First-principles data

We ran DFT (PBEsol) on La2CuGe [Fm-3m] and found that its C44 is 23.00 GPa, its ħω_p (directional average) is 3.316 eV, its direction-averaged ρλ is 16.75 10⁻¹⁶ Ω m², its Voigt-Reuss-Hill Poisson ratio ν_VRH is 0.364, its longitudinal wave velocity of the polycrystalline aggregate is 3.545 km s⁻¹ and its S-wave velocity of the polycrystalline material is 1.641 km s⁻¹.
We ran DFT (PBEsol) on InAl4As4Bi [R3m] and found that its C44 is 27.23 GPa, its Voigt-Reuss-Hill Poisson ratio ν_VRH is 0.283, its longitudinal wave velocity of the polycrystalline aggregate is 4.600 km s⁻¹, its S-wave velocity of the polycrystalline material is 2.530 km s⁻¹ and its elastic Debye temperature θ_D is 285.0 K.
When CdGePAs [R3m] is calculated with PET-OMAD-S (machine-learned potential), the C44 is 20.41 GPa, the Voigt-Reuss-Hill Poisson ratio ν_VRH is 0.342, the longitudinal wave velocity of the polycrystalline aggregate is 4.168 km s⁻¹, the S-wave velocity of the polycrystalline material is 2.042 km s⁻¹ and the elastic Debye temperature θ_D is 236.1 K.
When ordered In0.4Al0.6As0.6Sb0.4 [R3m] is calculated with PET-OMat-S (machine-learned potential), the C44 is 23.73 GPa, the Voigt-Reuss-Hill Poisson ratio ν_VRH is 0.283, the Vickers hardness predicted by an empirical model is 3.703 GPa, the longitudinal wave velocity of the polycrystalline aggregate is 4.213 km s⁻¹, the S-wave velocity of the polycrystalline material is 2.319 km s⁻¹ and the elastic Debye temperature θ_D is 252.3 K.
We ran MACE-MPA-0 (machine-learned potential) on LaCu2Si [R-3m] and found that its C44 is 26.61 GPa, its Voigt-Reuss-Hill Poisson ratio ν_VRH is 0.286, its longitudinal wave velocity of the polycrystalline aggregate is 4.467 km s⁻¹, its S-wave velocity of the polycrystalline material is 2.446 km s⁻¹ and its elastic Debye temperature θ_D is 303.7 K.
We ran PET-OMAD-S+D3(BJ) (machine-learned potential) on RbBaSrTlI6 [R3] (remark: doubtful: it relaxed to a cell whose proportions differ from the given one's by over 8%) and found that its C44 is 5.54 GPa, its highest zone-center phonon frequency of the computed cell is 131.7 cm-1, its ΔH_mix relative to RbBa2TlI6 (R3) and RbSr2TlI6 (R3) is 2.100 meV/atom, its Voigt-Reuss-Hill Poisson ratio ν_VRH is 0.414, its longitudinal wave velocity of the polycrystalline aggregate is 1.942 km s⁻¹ and its S-wave velocity of the polycrystalline material is 0.743 km s⁻¹.
When La3P2S [P-3m1] is calculated with MACE-MPA-0 (machine-learned potential), the C44 is 54.06 GPa, the Voigt-Reuss-Hill Poisson ratio ν_VRH is 0.251, the longitudinal wave velocity of the polycrystalline aggregate is 5.033 km s⁻¹, the S-wave velocity of the polycrystalline material is 2.902 km s⁻¹ and the elastic Debye temperature θ_D is 319.7 K.
We ran PET-MAD-S 1.6+D3(BJ) (machine-learned potential) on Na3Sc2AlSb3H3 [R3] (remark: doubtful: the cell is unstable against strain in DFT) and found that its C44 is 14.79 GPa and its Voigt-Reuss-Hill Poisson ratio ν_VRH is 0.375.
We ran PET-OMat-S (machine-learned potential) on Cd3Mn3S2Se4 [P-3m1] (remark: not the ground state) and found that its C44 is 29.77 GPa, its Voigt-Reuss-Hill Poisson ratio ν_VRH is 0.287, its longitudinal wave velocity of the polycrystalline aggregate is 4.165 km s⁻¹, its S-wave velocity of the polycrystalline material is 2.278 km s⁻¹ and its elastic Debye temperature θ_D is 274.0 K.
When CdSn3Te4 [P4/mmm] is calculated with PET-OMat-S (machine-learned potential), the C44 is 12.43 GPa, the Voigt-Reuss-Hill Poisson ratio ν_VRH is 0.284, the longitudinal wave velocity of the polycrystalline aggregate is 3.254 km s⁻¹, the S-wave velocity of the polycrystalline material is 1.788 km s⁻¹ and the elastic Debye temperature θ_D is 187.2 K.
We ran PET-OMAD-S (machine-learned potential) on CaBi2O6 [P-31m] and found that its C44 is 36.95 GPa, its Voigt-Reuss-Hill Poisson ratio ν_VRH is 0.299, its longitudinal wave velocity of the polycrystalline aggregate is 4.382 km s⁻¹, its S-wave velocity of the polycrystalline material is 2.346 km s⁻¹ and its elastic Debye temperature θ_D is 318.3 K.
When YNi2Zn3 [P6/mmm] is calculated with SevenNet-l3i5 (machine-learned potential), the C44 is 53.11 GPa, the Voigt-Reuss-Hill Poisson ratio ν_VRH is 0.339, the longitudinal wave velocity of the polycrystalline aggregate is 5.087 km s⁻¹, the S-wave velocity of the polycrystalline material is 2.513 km s⁻¹ and the elastic Debye temperature θ_D is 335.2 K.
We ran PET-OMat-S (machine-learned potential) on Mn5HgS2Te4 [P3m1] (remark: not the ground state) and found that its C44 is 10.06 GPa, its Voigt-Reuss-Hill Poisson ratio ν_VRH is 0.364, its longitudinal wave velocity of the polycrystalline aggregate is 3.099 km s⁻¹, its S-wave velocity of the polycrystalline material is 1.433 km s⁻¹ and its elastic Debye temperature θ_D is 156.0 K.
We ran MACE-MPA-0 (machine-learned potential) on NbAg2Au [I4/mmm] (remark: doubtful: it relaxed to a cell whose proportions differ from the given one's by over 8%) and found that its C44 is 62.01 GPa, its Voigt-Reuss-Hill Poisson ratio ν_VRH is 0.366, its longitudinal wave velocity of the polycrystalline aggregate is 3.903 km s⁻¹, its S-wave velocity of the polycrystalline material is 1.794 km s⁻¹ and its elastic Debye temperature θ_D is 229.9 K.
When Ag2ZnSiTe4 [I-4] is calculated with PET-OMat-S (machine-learned potential), the C44 is 21.88 GPa, the highest zone-center phonon frequency of the computed cell is 321.1 cm-1, the Voigt-Reuss-Hill Poisson ratio ν_VRH is 0.330, the longitudinal wave velocity of the polycrystalline aggregate is 3.356 km s⁻¹, the S-wave velocity of the polycrystalline material is 1.691 km s⁻¹ and the elastic Debye temperature θ_D is 180.2 K.
We ran MACE-MPA-0 (machine-learned potential) on NbPd2Zn3 [P4mm] and found that its C44 is 71.43 GPa, its Voigt-Reuss-Hill Poisson ratio ν_VRH is 0.355, its longitudinal wave velocity of the polycrystalline aggregate is 4.317 km s⁻¹, its S-wave velocity of the polycrystalline material is 2.048 km s⁻¹ and its elastic Debye temperature θ_D is 277.0 K.
When ordered Sc0.5In0.5N [P-4m2] is calculated with SevenNet-l3i5 (machine-learned potential), the C44 is 59.41 GPa, the Voigt-Reuss-Hill Poisson ratio ν_VRH is 0.346, the longitudinal wave velocity of the polycrystalline aggregate is 6.009 km s⁻¹, the S-wave velocity of the polycrystalline material is 2.915 km s⁻¹ and the elastic Debye temperature θ_D is 393.5 K.
When rock-salt indium(III) phosphide is calculated with DFT (r2SCAN), the C44 is 33.07 GPa, the Voigt-Reuss-Hill Poisson ratio ν_VRH is 0.288, the longitudinal wave velocity of the polycrystalline aggregate is 4.922 km s⁻¹, the S-wave velocity of the polycrystalline material is 2.684 km s⁻¹ and the elastic Debye temperature θ_D is 324.4 K. Experimentally, InP (F-43m) has a Poisson's ratio of 0.36, a transverse speed of sound of 3.08 km/s and a Debye temperature of 321 K. Experimentally, InP (zincblende, F-43m) has a longitudinal speed of sound of 5.13 km/s (300 K).
We ran MACE-MPA-0 (machine-learned potential) on KLi4CuO2Se [P4/mmm] and found that its C44 is 9.34 GPa and its Voigt-Reuss-Hill Poisson ratio ν_VRH is 0.346.
When MgScPtCu [F-43m] is calculated with DFT (r2SCAN), the C44 is 60.92 GPa, the Voigt-Reuss-Hill Poisson ratio ν_VRH is 0.335, the longitudinal wave velocity of the polycrystalline aggregate is 4.535 km s⁻¹, the S-wave velocity of the polycrystalline material is 2.258 km s⁻¹ and the elastic Debye temperature θ_D is 297.3 K.
We ran PET-OMAD-S (machine-learned potential) on AuCuInGaTe4 [I-4] and found that its C44 is 24.45 GPa, its Voigt-Reuss-Hill Poisson ratio ν_VRH is 0.342, its longitudinal wave velocity of the polycrystalline aggregate is 3.337 km s⁻¹, its S-wave velocity of the polycrystalline material is 1.637 km s⁻¹ and its elastic Debye temperature θ_D is 176.7 K.
When Ba2CuAu [R3m] is calculated with PET-OMat-S (machine-learned potential), the C44 is 3.01 GPa, the Voigt-Reuss-Hill Poisson ratio ν_VRH is 0.225, the longitudinal wave velocity of the polycrystalline aggregate is 1.817 km s⁻¹, the S-wave velocity of the polycrystalline material is 1.082 km s⁻¹ and the elastic Debye temperature θ_D is 104.5 K.
We ran PET-MAD-S 1.6 (machine-learned potential) on Sc3Pt2 [P-3m1] and found that its C44 is 51.38 GPa, its Voigt-Reuss-Hill Poisson ratio ν_VRH is 0.332, its longitudinal wave velocity of the polycrystalline aggregate is 4.356 km s⁻¹, its S-wave velocity of the polycrystalline material is 2.187 km s⁻¹ and its elastic Debye temperature θ_D is 267.7 K.
We ran MACE-MPA-0 (machine-learned potential) on V2ZnN [P63/mmc] and found that its C44 is 102.9 GPa, its Voigt-Reuss-Hill Poisson ratio ν_VRH is 0.294, its longitudinal wave velocity of the polycrystalline aggregate is 6.603 km s⁻¹, its S-wave velocity of the polycrystalline material is 3.569 km s⁻¹ and its elastic Debye temperature θ_D is 523.5 K.